Simulation summary

Compound	Symmetry	Theory	Mean distance from Au to its 14 nearest neighbours [Å]	Mean distance from Cu to its 14 nearest neighbours [Å]
Au1 Cu1 V10	#12	r2SCAN meta-GGA	2.798	2.782